DFT results

compound  symmetry  system  method  remark  result
BaYAgSe3  Cmcm  -  DFT-r2SCAN  -  formation enthalpy -1.81 eV atom⁻¹
TaWMo4  Cmmm  (100) slab, 4.5 Å thin film  MS-PBEl  -  WF 4.36 eV
HfTaSeTeS2  Pm  -  DFT-r2SCAN  doubtful: it includes the strain energy of another functional's geometry  HfTaSeTe3–HfTaSeS3 mixing energy (Pm endmembers as reference) 20.71 meV atom⁻¹
Nb3Au  Pm-3n  lithium incorporated on the niobium sublattice, site fraction 1/24  DFT-r2SCAN  -  substitution energy E_sub 0.48 eV
RhCo8S8  I4/mmm  tin incorporated on the cobalt sublattice, site fraction 1/16  DFT-r2SCAN  -  substitution energy E_sub 3.34 eV
TaNbWSi6  Fmm2  (110) slab, 8.0 Å thin film  DFT-r2SCAN  -  surface formation energy 2.36 J m⁻²
Cs2RbKCd4Sb2As2  P1  -  DFT-HSE06  -  theoretical density 5.092 g/cm³; average nearest-neighbour interatomic distance 3.099 Å; a-axis lattice constant 9.542 Å; unit-cell edge length b 9.542 Å; unit-cell parameter c 10.04 Å; average bond length from Rb to its 8 closest atoms 3.680 Å
Fr2NbSeBr5  I4mm  (100) slab, 15.1 Å thin film  DFT-PBEsol  -  conduction band minimum below the vacuum level 4.71 eV
Tl2HfCl4Br2  C2/m  -  PET-OMat-S (machine-learned potential)  -  bulk modulus B 6 GPa
Ni6InGaN  F-43m  -  DFT (LDA)  doubtful: it includes the strain energy of another functional's geometry  formation enthalpy -0.26 eV atom⁻¹
manganese aluminum (MnAl)  Pm-3m  (110) slab, 6.2 Å thin film  r2SCAN+rVV10  -  surface formation energy 1.71 J m⁻²
Hf5Nb4C6  P1  -  DFT-HSE06  doubtful: it includes the strain energy of another functional's geometry  formation enthalpy -0.82 eV atom⁻¹